[r2SCAN] NiPd5Hg4 (P4/mmm, tetragonal) (remark: the magnetic order is undecided): largest local moment = 1.06 μ_B, spontaneous magnetization = 0.08 T, modulus of the electron spin polarization P(E_F) = 35 %, min(E_non-FM) − E_FM = 3 meV per magnetic atom
[HSE06] Li3MnAl3O7 (R3m, rhombohedral): largest local moment = 3.72 μ_B, spontaneous magnetization = 0.00 T, min(E_non-FM) − E_FM = -439 meV per magnetic atom
[r2SCAN] CoPd7Be8 (Pm-3m, cubic) (remark: the magnetic order is undecided): largest local moment = 0.58 μ_B, spontaneous magnetization = 0.02 T, modulus of the electron spin polarization P(E_F) = 18 %, min(E_non-FM) − E_FM = 3 meV per magnetic atom
[r2SCAN] ThMnSiH (P4/nmm): largest local moment = 3.01 μ_B, spontaneous magnetization = 0.00 T, modulus of the electron spin polarization P(E_F) = 0.00 %, min(E_non-FM) − E_FM = -53 meV per magnetic atom
[r2SCAN] CoRh2 (P42/mnm): largest local moment = 2.22 μ_B, spontaneous magnetization = 1.18 T, modulus of the electron spin polarization P(E_F) = 45 %, min(E_non-FM) − E_FM = 168 meV per magnetic atom
[r2SCAN+rVV10] CuVO2 (R-3m, rhombohedral) (remark: the magnetic order is undecided): largest local moment = 1.42 μ_B, spontaneous magnetization = 0.00 T
[r2SCAN+U] FeAlO3 (C2/m, monoclinic): largest local moment = 3.89 μ_B, spontaneous magnetization = 0.00 T, min(E_non-FM) − E_FM = -183 meV per magnetic atom; vs measured: FeAlO3 (orthorhombic, Pna21): saturation moment per atom 0.08 μB (powder, approximate, spontaneous magnetization per Fe)
[HSE06] Ba2Tc3O8 (Cmmm, orthorhombic): largest local moment = 1.56 μ_B, spontaneous magnetization = 0.00 T